crystal; case; theory; remark; result
(101)-oriented alpha-cristobalite SiO2 with 4.9 Q3 Si-OH surface sites per nm²; loss peak (mostly the antisymmetric deformation of CH3 bonded to Si) in the infrared difference spectrum (after less before, reacting groups only, field normal to the surface, 20 cm-1 line width) of the step O-SiMe3* + InMe3 → O-InMe2* + SiMe4 (earlier: SiMe3(NMe2) binds at O-H and loses NMe2 as HNMe2), 1.6 nm² surface cell; r2SCAN+rVV10; "such values missed their lab check in r2SCAN+rVV10; the product may have lower forms"; harm. freq. 1465 cm-1
Mo(110) (clean); "band of the umbrella of CH3 bonded to C (mixed with the antisymmetric deformation of CH3 bonded to C; the higher in wavenumber of 2 such; one mode per cell) at the reacting site before the step Et* → CH2=CH2* + H* (earlier: Et is adsorbed alone), 1.1 nm² surface cell"; r2SCAN+rVV10; such values missed their lab check in r2SCAN+rVV10; "harm. freq. 1573 cm-1; harmonic frequency with H replaced by D 1162 cm-1"
bare m-HfO2(-111); "band of the torsion of CH3 bonded to N (mixed with the skeletal bend at Si bonded to two C, N and O; rock of CH3 bonded to Si; the highest in wavenumber of 3 such; one mode per cell) at the reacting site after the step SiMe2(NMe2)2 → SiMe2(NMe2)* + NMe2*, 1.3 nm² surface cell"; r2SCAN+rVV10; "such values missed their lab check in r2SCAN+rVV10; the product may have lower forms"; "harm. freq. 392 cm-1; harmonic frequency with H replaced by D 339 cm-1"
3C-SiC; N(i), 3C polytype, charge 0, C2v symmetry, local vibrational mode: the 2nd highest of 4, mostly of atoms other than the defect's N; RPBE at r2SCAN's lattice; -; harm. freq. 1031 cm-1